Computed values

When Cl at the Σ11 (113)[1-10] symmetric tilt grain boundary in fcc Cu (substitutional (Cu replaced), solute loading 3.14 atoms per nm²) is calculated with DFT-r2SCAN, the shortest Cl-Cu distance is 2.36 Å, the Bader charge of the Cl solute is -0.61 e and the expansion normal to the boundary, relative to the clean one is 0.14 Å.